Simulation summary

OFR2 predicts that NbCr2Se6 (space group C2/m, #12) (remark: doubtful: it includes the strain energy of another functional's geometry) has an enthalpy of formation of -0.7 eV/atom.

PET-OMat-S (machine-learned potential) gives RuCo4In2Ga (space group I4mm, #107) an enthalpy of formation of 0.1 eV/atom.

hybrid DFT (HSE06) gives Co4Fe4PdPt3Ni4 (space group C2/m) (remark: doubtful: it includes the strain energy of another functional's geometry) an enthalpy of formation of -0.3 eV/atom.

DFT (r2SCAN) gives HfScNbB6 (space group P-6m2, #187) an enthalpy of formation of -1.0 eV/atom.

DFT (r2SCAN) gives TiHf2NbC4 (space group R3m) an enthalpy of formation of -1.0 eV/atom.

BEEF-vdW predicts that NbRhP (space group Pnma, #62) has an enthalpy of formation of -0.9 eV/atom.

hybrid DFT (HSE06) gives TiTaMo2 (space group Cmcm) (remark: doubtful: it includes the strain energy of another functional's geometry) an enthalpy of formation of -0.1 eV/atom.

MS1 predicts that Sr4Ni2AgAuAl8 (space group Cm, #8) (remark: doubtful: it includes the strain energy of another functional's geometry) has an enthalpy of formation of -0.4 eV/atom.

DFT (r2SCAN) predicts that Mg2Zn4S5Te (space group Cm, #8) has an enthalpy of formation of -1.1 eV/atom.

SOGGA gives CoNiCu3 (space group R3m, #160) (remark: doubtful: it includes the strain energy of another functional's geometry) an enthalpy of formation of 0.1 eV/atom.

hybrid DFT (HSE06) gives LaZnPS (space group R-3m, #166) an enthalpy of formation of -1.3 eV/atom.

DFT (PBEsol) gives Au5Ni4 (space group I4/mmm, #139) an enthalpy of formation of 0.1 eV/atom.

hybrid DFT (HSE06) gives Mg3Zn2Sn (space group P4/mmm, #123) (remark: doubtful: it includes the strain energy of another functional's geometry) an enthalpy of formation of 0.0 eV/atom.

DFT (PBEsol) predicts that Fe2Pt4Ni3 (space group C2/m, #12) has an enthalpy of formation of -0.2 eV/atom.

Measurements on NiSn (phase not stated) find a formation enthalpy of -62.7 kJ/mol (298 K). vdW-DF2 gives NiSn (space group P63/mmc, #194) (remark: doubtful: it includes the strain energy of another functional's geometry) an enthalpy of formation of 0.1 eV/atom.

MS-B86bl gives Cs2BaZn2S4 (space group C2/m, #12) (remark: doubtful: it includes the strain energy of another functional's geometry) an enthalpy of formation of -1.2 eV/atom.

optB88-vdW gives HfTaSnSe6 (space group Cm, #8) (remark: doubtful: it includes the strain energy of another functional's geometry) an enthalpy of formation of -0.8 eV/atom.

PET-MAD-S 1.6 (machine-learned potential) gives Ag8SbP2 (space group C2/m, #12) an enthalpy of formation of 0.1 eV/atom.

DFT (PBEsol) gives Ti3Pd3Ge2Si (space group P-62m) an enthalpy of formation of -0.8 eV/atom.

SevenNet-0 (machine-learned potential) gives WMn2Al (space group Fm-3m, #225) an enthalpy of formation of -0.3 eV/atom.

DFT (PBEsol) gives InGa3Al4N2P6 (space group Cm, #8) an enthalpy of formation of -0.3 eV/atom.

DFT (PBEsol) predicts that NaCl-type NpTe (remark: doubtful) has an enthalpy of formation of -0.3 eV/atom.

MACE-MPA-0 (machine-learned potential) gives Mg3HfTi2Pd6 (space group Cmmm) an enthalpy of formation of -0.7 eV/atom.

WC gives AgTaN2 (space group I-42d, #122) (remark: doubtful: it includes the strain energy of another functional's geometry) an enthalpy of formation of -0.5 eV/atom.

r2SCAN+rVV10 predicts that beta-Mn3Al9Si has an enthalpy of formation of -0.3 eV/atom.

DFT (r2SCAN) predicts that Sr3Al2Sn2 (space group Immm, #71) has an enthalpy of formation of -0.6 eV/atom.

PET-OMat-S (machine-learned potential) predicts that BiSe2Cl4 (space group P-1, #2) (remark: doubtful: it includes the strain energy of another functional's geometry) has an enthalpy of formation of -0.8 eV/atom.

DFT (PBEsol) gives Nb4Ru5Ni (space group C2/m, #12) an enthalpy of formation of -0.2 eV/atom.

hybrid DFT (HSE06) predicts that Sc3FeIn3Ge2 (space group P-62m, #189) (remark: doubtful: it includes the strain energy of another functional's geometry) has an enthalpy of formation of -0.3 eV/atom.

DFT (r2SCAN) gives MgPb3S2Se2 (space group R3m, #160) (remark: doubtful: it includes the strain energy of another functional's geometry) an enthalpy of formation of -0.8 eV/atom.

DFT (PBEsol) gives Ag5F3Br2 (space group C2/m, #12) an enthalpy of formation of -0.7 eV/atom.

PET-OMat-S (machine-learned potential) predicts that ordered Mg0.2Zn0.8Se (space group I-4, #82) has an enthalpy of formation of -0.8 eV/atom.